Simulation summary

CaPaNi2P2 (P-3m1) by r²SCAN -> calculated bandgap 0.0 eV
Ac5As2O10Cl (C2/m, No. 12) by r2SCAN shifted to the HSE06 gap -> n(589 nm) at 8° from c 1.94, index of refraction for b-polarized light (589 nm) 1.98, n (λ = 589 nm, E nearly ⊥ bc) 2.01
Hf2TiNiCu2Al3 (Amm2, No. 38) by r²SCAN -> ε″ (interband, 0.5 eV) 47, ε″ (interband, 0.75 eV) 55, ε″ (interband, 1 eV) 43, ε″ (interband, 1.25 eV) 33, ε″ (interband, 1.5 eV) 26, ε″ (interband, 2 eV) 22
NiPt5 (P-62m, No. 189) by r²SCAN -> ε″ (interband, 3 eV) 14, ε″ (interband, 5 eV) 5.7
LaScPd2Ge2 (P-3m1, No. 164) by r²SCAN -> single-crystal elastic constant C11 212 GPa, single-crystal elastic constant C12 94.5 GPa, single-crystal elastic constant C13 56.2 GPa, single-crystal elastic constant C33 154 GPa, single-crystal elastic constant C44 44.2 GPa, single-crystal elastic constant C14 13.9 GPa
Cs3Ge2Br7 (I4/mmm) by r2SCAN+rVV10 -> enthalpy of formation -1.4 eV/atom
SrCaPd4Ge2 (P-6m2, No. 187) by r²SCAN -> single-crystal elastic constant C11 146 GPa, single-crystal elastic constant C12 79.5 GPa, single-crystal elastic constant C13 32.8 GPa, single-crystal elastic constant C33 79.3 GPa, single-crystal elastic constant C44 20.4 GPa
Rh3PtZn4 (R-3m, No. 166) by r²SCAN -> 4d-projected electron count per Rh site in the occupied bands 8.7, occupied Rh 4d band centre relative to EF -1.97 eV, 5d-projected electron count per Pt site in the occupied bands 9.3, occupied Pt 5d band centre relative to EF -3.22 eV, 3d-projected electron count per Zn site in the occupied bands 10, occupied Zn 3d band centre relative to EF -6.84 eV